Computed values

cubic AgInSn(110) surface (#216), film 7.0 angstroms in thickness / DFT (PBEsol) / work function Φ: 4.3 eV
rhombohedral Mg₆PSe₅ (#160), far configuration / HLE17 / net spin magnetic moment per cell: 1.992 Bohr magnetons / largest local spin magnetic moment μ_spin: 0.366 Bohr magnetons
BeHgGeSe4 (I-4) / MS1 / calculated widest gap in the density of states around EF: 1.179 eV / calculated occupied-unoccupied gap: 1.179 eV
tetragonal Y₂PtAl(110) surface (#123), film 10.0 angstroms in thickness / HSE06 hybrid DFT (remark: doubtful: it includes the strain energy of another functional's geometry) / surface energy σ: 1.2 J m⁻²
monoclinic MgAg₂SnTeSe₃ (#8) / HSE06 hybrid DFT / atomic volume: 29 Å³ per atom
rhombohedral Al₃B₂As₅(11-20) surface (#160), film 7.5 angstroms in thickness / r2SCAN meta-GGA / conduction band minimum below the vacuum level: 4.3 eV
orthorhombic CrRu₆Pd₂ (#71) / MS-B86bl / density of states within about 0.4 eV of the Fermi energy: 0.996 states/eV per atom
tetragonal Sr₂Pd₄In₃Ga (#115) / r2SCAN meta-GGA / density of states within about 0.4 eV of the Fermi energy: 0.462 states/eV per atom
rhombohedral MnCr₂SnO₆ (#146) / GAM / calculated widest gap in the density of states around EF: 0.899 eV / calculated occupied-unoccupied gap: 0.899 eV
CaHfN2 (R-3m) / PET-MAD-S 1.6 (machine-learned potential) / E_form: -1.9 eV/atom
orthorhombic Ca₃Zn₁₁ (#71) / SevenNet-0 (machine-learned potential) / atomic volume: 19 Å³ per atom
monoclinic Ti₆PtNiSi₈ (#6), neutral Ti monovacancy (site 6 of 6), 32-atom supercell, referenced to the pure elements / r2SCAN meta-GGA / defect formation energy: 2.0 eV